{"formula": "H interstitial in 1:1:1 (In:Sn:Zn) amorphous In-Sn-Zn oxide", "case": "mean over O[2Sn+1Zn] environments", "xc": "r2SCAN meta-GGA", "remark": "a learned potential made the glass; not checked against measurements", "ΔE relative to the O-site average, q = +1 [eV]": -0.10}
{"formula": "H at an interstitial site in amorphous In-Hf oxide (In:Hf = 5:1 at. ratio)", "case": "arithmetic mean over O sites with 3-fold coordination by In", "xc": "r2SCAN meta-GGA", "remark": "a learned potential made the glass; not checked against measurements", "ΔE relative to the O-site average, q = +1 [eV]": -0.30}
{"formula": "interstitial H in amorphous In-Ga-Sn-Zn oxide (In:Ga:Sn:Zn = 2:1:1:2)", "case": "mean over O sites bonded to 1 In + 1 Ga + 1 Zn", "xc": "r2SCAN meta-GGA", "remark": "a learned potential made the glass; not checked against measurements", "ΔE relative to the O-site average, q = +1 [eV]": -0.14}